Crystal & Symmetry & Theory & Result \\
\hline
Co$_{3}$Ir & Cmmm & r2SCAN meta-GGA & interband ε2 (3 eV) 20; interband ε2 (5 eV) 5.7 \\
La$_{3}$Rh$_{2}$Ge$_{4}$ & C2/m & r2SCAN meta-GGA & electrons per atom (filled shells, La 5d) 2.1; band centre from the Fermi level (filled shells, La 5d) -2.44 eV; electrons per atom (filled shells, La 4f) 0.2; band centre from the Fermi level (filled shells, La 4f) -1.69 eV; electrons per atom (filled shells, Rh 4d) 8.3; band centre from the Fermi level (filled shells, Rh 4d) -2.82 eV \\
VAuZn & Cmcm & r2SCAN meta-GGA & nearest neighbours (Au–Zn) 2.68 Å; nearest neighbours (V–V) 2.69 Å \\
CaEuH$_{2}$I$_{2}$ & P4mm & r2SCAN+rVV10 & energy above hull 4 meV/atom; cohesive energy 3.35 eV/atom; density 5.13 g/cm³; formation energy with spin-orbit coupling -1.311 eV/atom \\
V$_{4}$MoCr$_{3}$ & Pmmm & r2SCAN meta-GGA & magnetisation 0.20 T; spin polarisation at Fermi level -28 % \\
CaNiSi & C2/m & r2SCAN meta-GGA & electrons per atom (filled shells, Ni 3d) 9.0; band centre from the Fermi level (filled shells, Ni 3d) -2.12 eV; electrons per atom (filled shells, Si 3p) 3.5; band centre from the Fermi level (filled shells, Si 3p) -3.13 eV \\
CeAu4Si2 & Cmmm & r2SCAN meta-GGA & electrons per atom (filled shells, Si 3p) 3.0; band centre from the Fermi level (filled shells, Si 3p) -4.23 eV \\
K2Cu3US5 & Cmcm & r2SCAN meta-GGA & mean Bader charge (K) 0.83 e; mean Bader charge (Cu) 0.50 e; mean Bader charge (U) 2.09 e; mean Bader charge (S) -1.05 e \\
MoGe & P213 & r2SCAN meta-GGA & colour CIELAB (L*) 75; colour CIELAB (a*) -4; colour CIELAB (b*) -2; colour CIELAB (C*) 5 \\
Mg$_{2}$Ir$_{2}$Zn$_{3}$ & C2/m & r2SCAN meta-GGA & mean Bader charge (Mg) 1.58 e; mean Bader charge (Ir) -1.85 e; mean Bader charge (Zn) 0.18 e \\
Hf$_{3}$TiC$_{2}$Se$_{2}$ & P3m1 & r2SCAN meta-GGA & permittivity at 633 nm (ε1) -1.8; permittivity at 633 nm (ε2) 12 \\
MgCoF$_{5}$ & P2$_{1}$/c & r2SCAN+U & Neel temperature 26 K; mean field temperature 81 K; Curie Weiss temperature -85 K; magnon bandwidth 11 meV; fastest magnon speed 5.7 km/s; slowest magnon speed 1.0 km/s \\
TiRhPtIn & I$\bar{4}$m2 & r2SCAN meta-GGA & shear modulus 73.0 GPa; Young's modulus 195 GPa; Poisson ratio 0.33; density 12.1 g/cm³; hydrostatic bulk modulus 195 GPa; universal anisotropy index 1.3 \\
BaBi3 & Pm-3m & r2SCAN+rVV10 & plasma frequency 6.28 eV; rms Fermi velocity 9.93 ×10⁵ m/s; resistivity times mean free path 13.1 ×10⁻¹⁶ Ω m² \\
Pt$_{5}$Zn & C2/m & r2SCAN meta-GGA & interband ε2 (0.5 eV) 134; interband ε2 (0.75 eV) 74; interband ε2 (1 eV) 56; interband ε2 (1.25 eV) 44; interband ε2 (1.5 eV) 32; interband ε2 (2 eV) 20 \\
Ta$_{4}$FeSi$_{3}$ & I4/mcm & r2SCAN meta-GGA & nearest neighbours (Fe–Fe) 2.44 Å; nearest neighbours (Si–Si) 2.44 Å; nearest neighbours (Fe–Si) 2.47 Å; nearest neighbours (Ta–Si) 2.60 Å \\